Computed values

| Crystal | Theory | Shortest distance to an N atom at the most stable adsorption site [Å] | Height above the topmost atom of the clean surface at the most stable adsorption site [Å] | Atoms-in-molecules (AIM) charge at the lowest-energy site [e] | Absolute value of the Hirshfeld-projected spin moment on the adatom, most stable site [μ_B] |
|---|---|---|---|---|---|
| a single P adatom on bare AlN(10-10) | r²SCAN+rVV10 | 1.83 | 1.59 | -0.12 | 0.74 |